Calculated properties

[r2SCAN meta-GGA] Re substituting for Mo at the Σ3 (111)[1-10] symmetric tilt grain boundary in bcc Mo, one Re atom per 0.17 nm² of boundary, pulled along its normal at 0 K with the lateral lattice held, 30-site bicrystal 4.5 Å across at its narrowest with boundaries 14 Å apart, strain counted from the clean bicrystal's length, tension positive: normal stress (at 18% strain) = 36.6 GPa, normal stress (at 19.5% strain) = 37.7 GPa